Calculated properties

When a cluster of 5 Zn atoms on the clean rutile TiO2(110) surface (lowest form found, unreacted with the surface) is calculated with rev-vdW-DF2 (remark: the same calculation in r2SCAN+rVV10 missed its lab check; depends on the slab's thickness; the flat form isn't level), the binding energy per atom against isolated adatoms (positive if bound) is 0.35 eV, the energy to detach one atom as an isolated adatom is 0.18 eV, the energy per atom relative to the bulk metal is 0.46 eV, the binding energy per atom against free atoms (positive if bound) is 0.64 eV and the energy to split into adsorbed clusters of 3 and 2 atoms is 0.14 eV.
We ran r2SCAN+rVV10 on an unsupported (10-10) slab of corundum-type α-Ga2O3 (space group R-3c) containing 10 cation layers (indexed on a 5.0 × 5.0 × 13.4 Å cell, with 7 H2O taken up on each face per 67 Å² cell) (remark: not checked against measurements) and found that its surface stress along the cell's 4.99 Å edge (positive if tensile) is -0.07 N/m, its surface stress perpendicular to the cell's 4.99 Å edge (positive if tensile) is -2.70 N/m and its magnitude of the shear surface stress along the cell's 4.99 Å edge is 0.07 N/m.
We ran harmonic transition-state theory on optB88-vdW//rev-vdW-DF2 on the reaction IrCp(CO)2* → Ir(cyclo[CCHCHCHCH])(CO)2* + H* on Ir(111) precovered with 1.9 (Cp) per nm² (1.61 nm² cell) (remark: the same calculation in rev-vdW-DF2 missed its lab check on clean surfaces' barriers; the layer has a lower arrangement that the search missed; may be too fast, as any rise to the separated fragments isn't counted) and found that its log10 of the reaction probability per collision from the gas (300 °C, if the layer doesn't block it) is 0.0.
When the band of the symmetric C-H stretch of CH3 bonded to O (3 modes per cell) at the reacting site after the step O-H* + Si(nPr)(OMe)3 → O-Si(OMe)3* + C3H8 on hydroxylated (101) face of α-cristobalite SiO2 with 4.9 OH nm⁻² present as single silanols (1.6 nm² cell) is calculated with rev-vdW-DF2 (remark: not checked against measurements; the product may have lower forms), the infrared intensity (per cell, field normal to the surface) is 34 km/mol.
When the gas-phase dissociation LaH(OEt)2 → LaH(OEt) + OEt is calculated with CCSD(T)//ωB97X-D3(BJ) (remark: not checked against measurements; a structure keeps a stray imaginary mode), the bond dissociation energy at 0 K is 4.87 eV.
When the ligand transfer F* + SiHCl(CH3)2 → Cl* + SiHF(CH3)2, which hands Cl to a top Mg atom (originally bonded to 5 F) on MgF2(110) (1.58 nm² cell) is calculated with rev-vdW-DF2//r2SCAN+rVV10 (remark: not checked against measurements; the ligand ends on another atom), the reaction energy (from the most strongly bound state found to the separated products) is 1.11 eV.
We ran r2SCAN-D4/SMD//B3LYP-D4 on the Si-C bond scission of Si(OH)3-CH2F by water in aqueous solution (cluster model of an as-made or plasma-exposed low-k film) (3 further explicit waters, in pure water, an alternative to the lowest path found, associative path) (remark: this method missed its lab check) and found that its Gibbs energy barrier at 25 °C (largest rise from the reactants or any minimum reached first) is 163.8 kJ/mol.
We ran RPBE//r2SCAN+rVV10 on the clean p(2×2)-reconstructed Si(100) surface with asymmetric (buckled) dimers after uptake of 6.8 HBr/nm² (1.18 nm² cell) (remark: a rebuilt layer, which a real surface needn't reach; r2SCAN+rVV10 missed its lab check on level shifts) and found that its shift of the vacuum level from the unmodified surface (against the potential deep in the slab) is 0.30 eV.
We ran a collision-limit estimate on r2SCAN-D4//PBE0-D3(BJ) on the gas-phase reaction TiCl3(OSiMe3) → TiCl3 + OSiMe3 (remark: not checked against measurements) and found that its log10 of an upper bound on the high-pressure rate constant in s⁻¹ (200 °C) is -33.3, its log10 of an upper bound on the high-pressure rate constant in s⁻¹ (300 °C) is -24.1 and its log10 of an upper bound on the high-pressure rate constant in s⁻¹ (400 °C) is -17.6.
When the reaction of SiH(OH)2-NHSiH3 (cluster model of silicon nitride) with HO2⁻ in water that cleaves the Si-N bond of the cluster while leaving the O-O bond of HO2⁻ intact (3 further explicit waters, etchant at 1 mol/L, associative path) is calculated with DLPNO-CCSD(T)/CBS//B3LYP-D4 plus ωB97M-V/SMD solvation (remark: this method missed its lab check), the Gibbs energy of the product complex relative to the separated reactants (25 °C) is -26.1 kJ/mol.
When vacancy-mediated migration of Ga in cubic RuAl (space group Pm-3m) (on Ru's site, paired with a vacancy of Ru) is calculated with RPBE on r2SCAN geometries (remark: the same calculation in r2SCAN missed its lab check; an upper bound), the activation energy of diffusion at a fixed vacancy concentration is 2.02 eV.
We ran PBEsol ΔSCF on r2SCAN+rVV10 geometries on a C atom (bonded to 3 H and C; one of 3 alike) of intact adsorbed tBuNH2 on bare Cu(111) (coverage 1.14 per nm²) (remark: its lab check passed, but had no case like this; the hole is probably overscreened in this small cell) and found that its core-level C 1s binding energy (from the Fermi level, calibrated to one measured line) is 284.82 eV.
We ran DD-r2SCAN on C on Si's site next to Cl on C's site in 4H-SiC (space group P63mc) (on the hexagonal site of C and the quasi-cubic site of Si, net spin 1 μB at charge +2 and 0 μB at charge +1, in a metastable form at charge +2) and found that its mass-weighted displacement ΔQ between the charge states (+2/+1) is 1.19 amu^½ Å and its largest displacement of an atom between the charge states (+2/+1) is 0.22 Å.
When Ca on Al's site next to Zr on Al's site in α-Al2O3 (space group R-3c) (charge +2, spin 1, about C1 symmetry, nucleus: Zr with 6 O at 2.00 to 2.10 Å, part of the defect, 5.35 Å from the atom with the most spin) is calculated with r2SCAN on HSE06 geometries, the quadrupole coupling eQVzz/h of ⁹¹Zr is -27.8 MHz and the net spin on the atom (in its Voronoi cell) is -0.001 electrons.
When an antiparallel bilayer of GaSe-type AlS on PtS2 sliding from AbC AccA to AbC BaaB stacking (sites lettered from the bottom, anions in capitals, strained to a common lattice) is calculated with rev-vdW-DF2 (remark: not checked against measurements; this method probably binds layers somewhat too strongly), the interlayer binding energy (in AbC AccA stacking) is 18.09 meV/Å², the sliding barrier (out of AbC AccA stacking) is 18.54 meV per unit cell, the sliding barrier per area (out of AbC AccA stacking) is 1.693 meV/Å² and the sliding barrier (out of AbC BaaB stacking) is 14.95 meV per unit cell.
When the vacancy-Si pair (V_Al–Si_Al) in rhombohedral LaAlO3 (space group R-3c) (charge -2, C1 symmetry) is calculated with HSE06 at r2SCAN's lattice, the mean distance from Si to 2 O neighbours (for the defect's Si) is 1.747 Å.
We ran ωB97X-D3(BJ) on the encounter complex in the gas-phase protolytic reaction of MoCl3F with HF yielding MoCl2F2 and HCl (triplet) and found that its H-Cl distance (bond that the reaction forms) is 2.44 Å and its H-Cl Mayer bond order (bond that the reaction forms) is 0.04.
We ran RPBE//rev-vdW-DF2 on the reaction HCOOH* → COOH* + H* on Ru(0001) precovered with 2.9 CH2CHCH2 per nm² (1.02 nm² cell) (remark: not checked against measurements) and found that its reaction energy (each species adsorbed separately) is -0.24 eV.
We ran r2SCAN+rVV10 on single Cs atom on freestanding h-BN monolayer with a 21.8° tilt grain boundary of pentagon-heptagon (5-7) pairs containing N-N bonds (where it lands from below) and found that its Bader charge of Cs is 0.22 e, its Hirshfeld moment of Cs is 0.71 μB, its net spin moment is 1 μB and its shortest Cs-N distance is 3.33 Å.
We ran r²SCAN on an In atom (bonded to 5 O; 3.03 Å from the defect) at an O vacancy holding one H (charge +1; as H on metal; the missing O was bonded to 3 In and 1 Ga; nearest metals In at 2.5 Å, In at 2.5 Å, In at 2.7 Å, Ga at 2.7 Å and In at 3.0 Å) in amorphous InGaO_x (In/Ga = 1/1) (remark: such values missed their lab check, which had only other elements; a learned potential made the glass; includes a lasting rearrangement of the glass) and found that its quadrupole coupling C_Q of ¹¹⁵In is -125 MHz and its field-gradient asymmetry η is 0.89.
We ran r2SCAN+rVV10 on an uncharged 180° domain wall in an NbOI2-type monolayer of NbOClBr (Cl above, Br below) (started within a pair of chains, two walls per 2 cells) (remark: not checked against measurements; the wall may be at a saddle, and functionals differ widely) and found that its wall energy (negative if stripes are preferred) is 0.91 meV/Å and its peak polar displacement between the walls as a share of the uniform layer's is 0.96.
We ran PBEsol on r2SCAN geometries on an extra P atom in amorphous Ru37Ta37N26 (relaxed from the largest voids, mean over sites) (remark: the same calculation in r2SCAN missed its lab check; a learned potential made the glass; single hops understate the barrier to diffusion) and found that its barrier of the easiest single hop is 1.37 eV and its solution energy at the easiest hop's saddle (against bulk P) is 0.86 eV.
When an In atom (bonded to 5 O; to 6 O without the defect; 2.75 Å from the defect) at an O vacancy holding two H (charge +2; as one H on metal and a hydroxyl; the missing O was bonded to 2 In and 2 Zn; nearest metals In at 2.1 Å, Zn at 2.1 Å, Zn at 2.4 Å, In at 2.8 Å and Zn at 3.0 Å) in amorphous InZnO_x (In/Zn = 1/2) is calculated with HSE06 on r2SCAN geometries (remark: such values missed their lab check, which had only other elements; a learned potential made the glass; the sign means little, as η is near 1), the quadrupole coupling C_Q of ¹¹⁵In is -193 MHz.
We ran DD-r2SCAN on a substitutional Pb impurity at the Zr site in monoclinic ZrO2 (net spin 0 μB at charge 0 and 1 μB at charge -1) (remark: one charge is never the lowest (negative U); the host also self-traps holes; such values missed their lab check) and found that its vertical emission energy if radiative (hole capture at charge -1) is 2.45 eV and its vertical photoionization energy (hole release from charge 0) is 4.82 eV.
We ran ωB97M-V/SMD//B3LYP-D4 on transition state 1 in the aqueous-phase Si–O scission of the SiO2 model cluster Si(OH)2F-OSi(OH)3 by H3PO4 (no further explicit waters, etchant at 1 mol/L, associative path; at this point: Si-O forms) and found that its Si-O Wiberg bond order (bond to the leaving group) is 0.69, its intrinsic atomic orbital charge on the central Si is 1.96 e, its intrinsic atomic orbital charge on the leaving O is -1.02 e and its Si-O Wiberg bond order (forming bond) is 0.27.
When wurtzite AlN with 8.33% Be and 8.33% Zr on the cation sublattice (stress-free, one quasi-random Al40Be4Zr4N48 cell, uniform polarization reversal through the layered hexagonal structure) is calculated with PBEsol (remark: the same calculation in r2SCAN+rVV10 missed its lab check; real films switch at far lower fields), the intrinsic coercive field from the path's steepest slope (forward) is 18.1 MV/cm and the intrinsic coercive field from the path's steepest slope (backward) is 19.2 MV/cm.
When a Si atom (in SiH; bonded to H, and to 4 Ta of the surface) of the adsorbed product of the step SiH3* → SiH2* + H* (earlier: SiH4 dissociates at its bond to H) on clean Ta(110) (coverage 0.81 per nm²) is calculated with PBEsol ΔSCF on r2SCAN+rVV10 geometries (remark: not checked against measurements; the product may have lower forms), the core-level Si 2p3/2 binding-energy shift (relative to Si bonded to 4 H in gaseous SiH4, after adding the adsorbate-free surface's work function) is -3.26 eV.
When Mg+Si co-substituted rocksalt Al0.75Sc0.25N (cation-site fractions: 8.33% Mg, 8.33% Si) (stress-free, one quasi-random Al28Sc12Si4Mg4N48 cell) is calculated with r2SCAN+rVV10 (remark: not checked against measurements), the lattice constant a is 4.178 Å.
When the fifth transition state in the aqueous oxidation of the Ge-Sn bond of GeF3-SnH3 (a cluster model of GeSn) by HO2⁻ (3 further explicit waters, etchant at 1 mol/L, multistep oxidation; at this point: Ge-O forms, O-O breaks and H transfer) is calculated with ωB97M-V/SMD//B3LYP-D4 (remark: probably too high, as this functional overestimates saddles with a long O-O bond), the Ge-Sn Wiberg bond order (bond to the leaving group) is 0.13, the intrinsic atomic orbital charge on the central Ge is 1.19 e, the intrinsic atomic orbital charge on the leaving Sn is 0.99 e and the Ge-O Wiberg bond order (forming bond) is 0.54.
We ran HSE06 (relaxed in HSE06) on O_i in a-In-Ga-O (In:Ga = 1:2) (remark: a learned potential made the glass; not checked against measurements; it may sooner change its charge at most sites; a lower hop is often missed) and found that its standard deviation over sites of the lowest single-hop barrier (charge 0, the O-O bond passes to another pair of O) is 0.20 eV.
We ran a mean-field microkinetic model on optB88-vdW//rev-vdW-DF2 (worse than guessing on published processes) on the Ni(CH2CHCH2)2/(CH3)2NNH2 thermal ALD process for Ni on Ni(111) (doses: 10 Pa for 2 s then 100 Pa for 10 s, with 5 s purges) (remark: this model missed its lab check; the model has no sink for the precursor's carbon, so any that stays limits growth; unlimited, CVD-like growth from an endless supply of gas, with solid C favoured) and found that its net Ni growth per cycle (200 °C) is 0.22 atoms/nm², its net Ni growth per cycle (300 °C) is 17 atoms/nm² and its net Ni growth per cycle (400 °C) is 77 atoms/nm².
When a Zn atom (bonded to 4 O; 3.29 Å from the defect) at an O vacancy holding one H (charge -1; as H on metal; the missing O was bonded to 1 Ga and 3 Zn; nearest metals Zn at 1.7 Å, Ga at 2.1 Å, Zn at 2.5 Å, Zn at 2.8 Å and In at 2.8 Å) in amorphous oxide with a metal composition of In:Ga:Zn = 2:1:2 is calculated with r²SCAN (remark: not checked against measurements; a learned potential made the glass; it may ionize in a larger cell; metals trap two of the electrons, and in HSE06 such forms are almost never as stable as charge +1; without the cell's charged background, about 0.2 eV higher per unit of positive charge; with the core hole its sign may differ), the initial-state Zn 1s binding-energy shift (relative to its element's mean in the defect-free film) is -0.51 eV and the initial-state Zn 1s binding-energy shift (relative to the same atom without the defect) is -0.36 eV.